Simulation summary

Compound; System; Functional; Remark; Result
polar orthorhombic Hf0.5Zr0.5O2 (space group Pca2_1) with 6.25% of the cations replaced by La and 3.12% by W; stress-free, one Zr15Hf14La2WO64 SQS, monodomain, 1 = long axis, 3 = polarization direction with fluorite as the nonpolar reference; r²SCAN; not checked against measurements; "stiffness coefficient C11 274 GPa; stiffness coefficient C22 367 GPa; stiffness coefficient C33 362 GPa; stiffness coefficient C23 120 GPa; stiffness coefficient C13 81 GPa; stiffness coefficient C12 106 GPa"
polar orthorhombic ZrO2 (space group Pca2_1) with 3.12% of the cations replaced by Ga and 3.12% by V; stress-free, one Zr30GaVO64 SQS, monodomain, 1 = long axis, 3 = polarization direction with fluorite as the nonpolar reference; LDA; not checked against measurements; "stiffness coefficient C11 350 GPa; stiffness coefficient C22 375 GPa; stiffness coefficient C33 371 GPa; stiffness coefficient C23 128 GPa; stiffness coefficient C13 115 GPa; stiffness coefficient C12 140 GPa"
wz-ZnO with a cation-site Ca concentration of 25%; (0001) film, εxx = εyy = +2%, single SQS cell (Zn36Ca12O48), single ferroelectric domain; r²SCAN; not checked against measurements; "stiffness coefficient C11 169 GPa; stiffness coefficient C12 107 GPa; stiffness coefficient C13 93 GPa; stiffness coefficient C33 126 GPa; stiffness coefficient C44 42 GPa"